Simulation summary

- Mn-Fe-Ni compound MnFe5Ni6 [P4/mmm]: MACE-MPA-0 (machine-learned potential) incompressibility 161 GPa
- zirconium tungsten carbide ZrWC2 [P4/mmm]: PBEsol ΔH_f -0.38 eV/atom
- GaTe (gallium telluride), two-dimensional structure, ε_biax = +1% in plane: r2SCAN+rVV10 CBM depth below vacuum 3.79 eV
- Ga6AlP4As3 [R3m]: GFN1-xTB (tight binding) Voigt–Reuss–Hill shear modulus 35.32 GPa, Hill-averaged Young's modulus 89.42 GPa, C11 117.2 GPa, C12 40.54 GPa, C13 33.47 GPa, C33 123.9 GPa
- rock-salt rubidium chloride [Fm-3m]: AM05 (remark: doubtful) hole conductivity effective mass (directional harmonic mean) 1.901 mₑ
- Ge6Sn2Se7Te [Pm]: MACE-MPA-0 (machine-learned potential) volume per atom 25.5 A^3/atom
- ordered MoS0.25Se0.25Te1.5 [P3m1], under uniaxial strain of +0.75% in the [11-20] direction: rev-vdW-DF2 volume per atom 23.8 A^3/atom
- ordered Mg0.5Zn0.5O [R3m]: PBEsol ΔH_f -2.09 eV/atom
- Ni-Pt-Pd compound Ni9Pt2Pd [P4/mmm]: PBEsol net spin moment 0.61 μB/atom
- cobalt platinum silicide CoPt3Si8 [Cmmm]: PBE volume per atom 15.4 A^3/atom
- Lu2YSc3O9 [P3m1], +1.5% biaxial strain in the (0001) plane: r²SCAN m_e* 1.45 mₑ
- GeInGa3Te7 [P3m1], at the lattice parameters of GeBiGa3Te7: LDA D(E) averaged from about 0.4 eV below to about 0.4 eV above E_F 0.416 states/eV per atom